First-principles data

Within RPBE//r2SCAN+rVV10, the reaction InCl* + 2 F* → In vacancy + InF2Cl(g) at a top In atom (originally bonded to 6 F) on (01$\bar{1}$2) InF$_{3}$ (1.17 nm² slab cell) (remark: not checked against measurements) is found to have a desorption energy of the etch product of 2.96 eV.

The reaction AlI2* + F* → AlFI2(g) at the added Al atom (originally bonded to 5 F) on α-AlF$_{3}$(01$\bar{1}$2) with one extra AlF$_{3}$ formula unit (1.92 nm² slab cell) was studied in r2SCAN+rVV10 (remark: not checked against measurements; a state may be metastable), where its desorption energy of the etch product equals 3.02 eV.

The reaction Mg(NH3)* + 2 Cl* → Mg vacancy + MgCl2(NH3)(g) at a top Mg atom (originally bonded to 5 Cl) on (10$\bar{1}$4) MgCl$_{2}$ (1.56 nm² slab cell) was studied in HSE06-D3(BJ)//r2SCAN+rVV10 (remark: not checked against measurements), where its desorption energy of the etch product equals 3.31 eV.

Within ωB97M-V//r2SCAN+rVV10, the reaction GaH2* + F* → Ga vacancy + GaH2F(g) at a top Ga atom (originally bonded to 3 F and 2 O) on F-terminated β-Ga$_{2}$O$_{3}$(010) (11.6 F/nm²) (1.37 nm² slab cell) (remark: not checked against measurements; a state may be metastable; the surface is metastable, as it has a lower form) is found to have a desorption energy of the etch product of 3.38 eV.